α-cristobalite SiO2(101) with 4.9 single silanols per nm², reaction O-HfCl3* + MeOH → O-HfCl2(OMe)* + HCl (co-reactant's ligand exchange; following O-H* + HfCl4 → O-HfCl3* + HCl; the grafted Hf is bonded to one O and one OH of the surface), 1.63 nm² cell | rev-vdW-DF2//r2SCAN+rVV10 (remark: r2SCAN+rVV10 missed its lab check on barriers) | forward reaction barrier from the adsorbed state: 0.96 eV | ΔE‡ measured from the infinitely separated reactants: -0.12 eV | barrier for the back reaction of the adsorbed products: 0.11 eV | overall kinetic barrier for reaction and desorption (largest cumulative climb between any state and a later one): 1.20 eV